## low-density amorphous structure of InGaZnO4 at 4.75 grams per cubic centimetre, Zn atom (bonded to 4 O at 1.90 to 2.01 Å), pristine structure from quench run 8
LAK on r2SCAN geometries results
remark: such values missed their lab check; a learned potential made the glass
nuclear quadrupole coupling constant C_Q of ⁶⁷Zn: -13.0 MHz